Simulation summary

## rocksalt CdS (Fm-3m), Sr incorporated on the Cd sublattice (SrCd), 1 in 16
DFT (r2SCAN) results
theoretical widest band gap in the vicinity of the Fermi level: 0.668 eV
theoretical energy of the lowest unoccupied state relative to the highest occupied state: 0.668 eV
experiment: undoped CdS (phase not stated): band gap = 2.4 eV (direct, bulk)

## Y2Hf3Zn2 (R3m), In incorporated on the Zn sublattice (InZn) (next to 4 Hf, 4 Y and 3 Zn), 1 in 8
DFT (r2SCAN) results
lattice parameter along the a axis: 4.987 Å
length of lattice vector c: 22.11 Å
mean distance between the dopant and its 11 nearest neighbours: 3.170 Å
relative change in volume per atom: 1.391 %

## chalcopyrite CuInTe2, W incorporated on the In sublattice (WIn), 1 in 8
DFT (r2SCAN) results
total spin magnetic moment of the cell: 1 Bohr magnetons
largest local magnetic moment (spin contribution): 0.747 Bohr magnetons

## Co4CuAgSn8 (C2/m)
MACE-MPA-0 (machine-learned potential) results
average volume per atom: 19.5 Å^3/atom